HfO₂ (space group Pca2₁, orthorhombic), tantalum-aluminum pair (Ta_Hf–Al_Hf), charge -1, spin 1/2, about C1 symmetry, nucleus: Hf with 7 O at 2.08 to 2.26 Å, 3.36 Å from the atom with the most spin / PBEsol on HSE06 geometries (remark: hardly checked against measurements for such a metal; the electron may be partly the host's own; the isotropic part lacks core polarization) / Hf-177 isotropic HFCC 15.3 MHz / dipolar ¹⁷⁷Hf hyperfine coupling constant T (A∥ = a_iso + 2T) -0.59 MHz